First-principles data

| Compound | System | Theory | Remark | Result |
|---|---|---|---|---|
| 5-layer stack of BN in Ab Bc Ab Bc Cb stacking | sites lettered from the bottom, anions in capitals | HSE06 on r²SCAN+rVV10 geometries | not checked against measurements | valence band maximum relative to the vacuum above (at K) -6.509 eV; share of the valence band maximum on layer 1 from the bottom 97 %; share of the valence band maximum on layer 2 from the bottom 0.00 %; share of the valence band maximum on layer 3 from the bottom 3 %; share of the valence band maximum on layer 4 from the bottom 0.00 %; share of the valence band maximum on layer 5 from the bottom 0.00 % |
| 3R-stacked bilayer WS2 (AbA BcB) | under a vertical pressure of 4 GPa, sites lettered from the bottom, anions in capitals | optB86b-vdW | not checked against measurements | valence band maximum relative to the vacuum above -5.320 eV; conduction band minimum relative to the vacuum above -4.149 eV |